First-principles data

According to r2SCAN+rVV10, a short-circuited TiN(111)/Hf0.5Zr0.5O2(001)/TiN(111) capacitor with a polar Pca2_1 film and Ti-terminated electrodes (8 cation planes thick, ordered alloy, rock-salt TiN strained to fit the film, abrupt single-domain model, polarization counted from cubic fluorite, polarized from bottom to top, with one O vacancy between cation planes 7 and 8 from the bottom, on a site that is fourfold in the bulk, one per 79 Å², neutral cell, planes counted from the interface that the polarization points away from) (remark: not checked against measurements; the film became distorted at an interface) has a defect-induced band shift relative to the Fermi level in cation plane 7 of 0.26 eV and a defect-induced band shift relative to the Fermi level in cation plane 8 of 0.22 eV.
At the r2SCAN+rVV10 level, the WSi2(001)/Pca2_1-Hf0.5Zr0.5O2(001)/WSi2(001) junction in short circuit with Si termination of both electrodes (8 cation planes thick, ordered alloy, tetragonal WSi2 strained to fit the film, abrupt single-domain model, polarization counted from cubic fluorite, polarized from bottom to top, with one O moved from the film's outermost layer into the electrode at the top interface, one per 53 Å², neutral cell, planes counted from the interface that the polarization points away from) (remark: not checked against measurements) shows a defect-induced band shift relative to the Fermi level in cation plane 7 of -0.47 eV and a defect-induced band shift relative to the Fermi level in cation plane 8 of -0.13 eV.